First-principles data

| crystal | symmetry | system | method | remark | result |
|---|---|---|---|---|---|
| W3Mo5N8 | Cm | +3% biaxial strain in the (001) plane | PET-OMat-S (machine-learned potential) | - | elastic strain energy 26.67 meV/atom; average of the two in-plane principal stresses (tension taken as positive) 13.57 GPa |
| Mn2Fe | P-3m1, #164 | - | MS2 | doubtful: it includes the strain energy of another functional's geometry | enthalpy of formation 0.30 eV/atom |
| Ni5Ir3Ge2Si6 | Pm, #6 | -1% equibiaxial strain in (001) | DFT (PBE) | - | unit cell dimension a 5.237 angstrom; lattice parameter b 3.447 angstrom; lattice constant c 11.95 angstrom; theoretical density 9.112 g/cm3; mean nearest-neighbor separation 2.341 angstrom; shortest center-to-vertex distance in the Ni coordination polyhedron 2.277 angstrom |
| Mg3O2S | P-3m1, #164 | - | DFT (PBE) | - | volume per atom 12.1 Å³/atom |